Calculated properties

Calculations on the aqueous cleavage of the Si-O bond of SiH-O at a corner of the cage Si4O6, whose other corners bear H (a cluster model of hydrogen silsesquioxane) by acid hydrolysis with H3O⁺ (associative attack at 1 molar etchant, with 3 more water molecules included explicitly) with r2SCAN-D4/SMD//B3LYP-D4 (remark: this method missed its lab check; probably too high, as the hydronium must stay beside the bond) yield a free energy of the pre-reaction complex with respect to the isolated reactants at 25 °C of 35.1 kJ/mol, a ΔG of TS1 for Si-O bond formation at 25 °C with respect to the separate reactants of 62.0 kJ/mol, a Gibbs energy of the addition intermediate at 25 °C measured from the isolated reactants of 53.4 kJ/mol, a Gibbs free energy of TS2 (Si–O bond cleavage with 2 H transfers) relative to the separated reactants at 25 °C of 54.0 kJ/mol and a product-complex free energy at 25 °C, referenced to the free reactants of -32.1 kJ/mol. With HSE06 + Boltzmann transport with a constant mean free path, we obtain for Nb3Al2N (space group P4132) (r2SCAN structure) (remark: the same calculation in r2SCAN missed its lab check) an ordinary Hall coefficient R_0 in the weak-field limit at 295 K (negative for electron-like carriers) of 16.1 ×10⁻¹⁰ m³/C. Calculations on a surface Hf atom (bonded to 6 O, and to Cl of the adsorbate; 3.2 Å below the adsorbate-free surface's top heavy atom) beside intact adsorbed TiCl4 on a-HfO2 with OH coverage of 6.7 nm⁻² (areal coverage of 0.84 per square nanometer) with r2SCAN ΔSCF on r2SCAN+rVV10 geometries (remark: its lab check passed, but had no case like this; one small patch, and a learned potential made the glass; its calibration, in a metal, may not carry over; a bond of the surface opens; less sure for a transition metal in a compound) yield a Hf 4f7/2 core-level binding energy (CLBE, from the surface's pre-adsorption vacuum level, aligned to one measured peak) of 21.28 eV. Calculations on a vacancy of P in zinc-blende GaP (space group F-43m) (charge -2, spin 1/2, about C2 symmetry, nucleus: Ga with 3 P at 2.41 to 2.57 Å and 1 Ga at 2.84 Å, with the most spin, mean of 2 alike) with PBEsol on HSE06 geometries (remark: this charge is never the stable one) yield a Voronoi spin population of the atom of 0.140 electrons. With r2SCAN + spin-orbit coupling + a Boltzmann size-effect model, we obtain for OsSi (space group #221) (orientation-averaged, single crystal, diffuse surface scattering (p = 0)) (remark: not checked against measurements; its bulk resistivity comes from a calculation that missed its lab check) an electrical resistivity at T = 295 K for a square cross-section interconnect line with 5 nm width of 49.6 μΩ·cm, an electrical resistivity at T = 295 K for a square cross-section interconnect line with 10 nm width of 28.7 μΩ·cm, an electrical resistivity at T = 295 K for a square cross-section interconnect line with 20 nm width of 17.9 μΩ·cm and an electrical resistivity at T = 295 K for a square cross-section interconnect line with 50 nm width of 11.1 μΩ·cm. Calculations on an O atom (bonded to 3 Ga; 3.86 Å from the defect) at interstitial H (charge +1; as a hydroxyl; nearest metals Ga at 2.5 Å, Ga at 2.7 Å, In at 2.7 Å, In at 2.7 Å and Ga at 2.8 Å) in amorphous In-Ga oxide (In:Ga = 1:1) with r2SCAN (remark: such values missed their lab check; a learned potential made the glass) yield an oxygen-17 quadrupolar coupling C_Q of 6.61 MHz and an EFG asymmetry parameter η of 0.38. Calculations on a Ni interstitial defect (Ni_i) in bromellite (BeO) with r2SCAN with HSE06 band edges (remark: a lower state may be missing; a further charge may be stable; the carriers may be the host's own; a charge may not be stable) yield a highest stable charge state of 3 e. With r2SCAN+rVV10, we obtain for the etch step (*Si)2(*SiH)CH + F2(g) → (*Si)2CHF + *SiHF (F2 breaking the C-Si dimer bond; C in place of the reacting Si atom) on Si(100)-(2×1), with one H on each dimer atom (1.18 nm² cell) (remark: its k-points omit Γ, so the gap may be too wide) a vacuum-referenced highest occupied eigenvalue of the slab prior to the step of -5.20 eV and a position of the slab's lowest empty level prior to reaction, with the vacuum level set to zero of -3.56 eV. Calculations on an O atom (bonded to 2 In, 1 Ga and 1 Zn; 3.91 Å from the defect) at interstitial H (charge +1; as a hydroxyl; nearest metals In at 2.6 Å, In at 2.6 Å, In at 3.0 Å, Ga at 3.0 Å and Zn at 3.3 Å) in low-density amorphous structure of InGaZnO4 at 4.75 grams per cubic centimetre with r2SCAN (remark: such values missed their lab check; a learned potential made the glass) yield an oxygen-17 quadrupolar coupling C_Q of -2.94 MHz and an EFG asymmetry parameter η of 0.69. With vdW-DF2, we obtain for HfBr4 on TiN(111) capped by 1 ML O in the N lattice sites of the next layer (undissociated, 1.08 molecules/nm²) (remark: not checked against measurements; an idealized termination) an adsorption energy, defined as E(adsorbate/surface) − E(surface) − E(free adsorbate) of -0.48 eV. With optB88-vdW//r2SCAN+rVV10, we obtain for the reaction Ru(EtCp)(dmpd) → Ru(dmpd)* + EtCp* (Ru(EtCp)(dmpd) = (2,4-dimethylpentadienyl)(ethylcyclopentadienyl)ruthenium) on bare W(110) (1.13 nm² cell) (remark: r2SCAN+rVV10 missed its lab check on barriers; a higher saddle may lie on the way; crowded by its periodic images; the saddle may be that of another motion) a TS energy relative to separated reactants of -2.60 eV. Calculations on a Ru dopant on an Al site (Ru_Al) in Al3YN4 (space group #8) (ordered alloy, Wyckoff position 2a, coordinated by 4 N at an average distance of 1.95 Å) with HSE06 yield a distance between Ru and its nearest neighbor N in the +3 charge state of 1.84 Å, an off-center displacement of Ru (charge state +3) of 0.16 Å, a distance between Ru and its nearest neighbor N in the +2 charge state of 1.89 Å, an off-center displacement of Ru (charge state +2) of 0.20 Å, a distance between Ru and its nearest neighbor N in the +1 charge state of 1.93 Å and an off-center displacement of Ru (charge state +1) of 0.17 Å. With PBEsol + transition-state theory with r2SCAN vibrations, we obtain for ScSi (space group #63) (ideal stoichiometry) (remark: the same calculation in r2SCAN missed its lab check on diffusion in compounds; a lower path may exist) a -d ln D/d(1/k_BT) at 300 °C, D being the net-transport (not tracer) diffusivity of Si along a of 4.57 eV, a log₁₀ of the a-axis Si diffusivity for net mass transport (not the tracer diffusivity) in cm²/s at 100 °C of -61.1, a log₁₀ of the a-axis Si diffusivity for net mass transport (not the tracer diffusivity) in cm²/s at 300 °C of -39.5 and a log₁₀ of the a-axis Si diffusivity for net mass transport (not the tracer diffusivity) in cm²/s at 400 °C of -33.6. With ωB97M-V//ωB97X-D3(BJ), we obtain for the reaction SiH2(NH2)2⁺(g) → SiH2(NH2)⁺(g) + NH2(g) (remark: not checked against measurements) a dissociation energy (T = 0 K) of 2.14 eV. Calculations on a Ga atom (bonded to 4 O; 3.35 Å from the defect) at an O vacancy holding one H (charge +1; as H on metal; the missing O was bonded to 2 Ga and 1 Zn; nearest metals Ga at 1.9 Å, Zn at 1.9 Å, Ga at 2.4 Å, Ga at 2.4 Å and Ga at 3.4 Å) in non-crystalline In–Ga–Zn oxide with [In]:[Ga]:[Zn] = 2:1:1 with r2SCAN (remark: such values missed their lab check; a learned potential made the glass) yield a C_Q(⁷¹Ga) of 12.0 MHz and an EFG asymmetry parameter η of 0.39. Calculations on an adatom of K on free-standing monolayer 2H-WS2 with rev-vdW-DF2 (remark: depends on the cell's size; not checked against measurements) yield a neutral-state formation energy with body-centred cubic potassium as the reference phase of -0.53 eV.